DFT results

We ran r2SCAN+rVV10 on VTl2LiBr6 (C2/m, no. 12) and found that its E_form is -1.2 eV/atom.
When U3O8 (Amm2) is measured, the formation enthalpy is -854.4 kcal/mol (298 K, combustion calorimetry). We ran r2SCAN+U on U3O8 (C2/m) and found that its E_form is -3.3 eV/atom.
We ran r2SCAN on Zn2KAs2 (P-3m1, no. 164) and found that its E_form is -0.4 eV/atom.
When FeNaS2 (P41212, no. 92) is calculated with r2SCAN, the magnetic moment per atom is 0.0 μ_B/atom.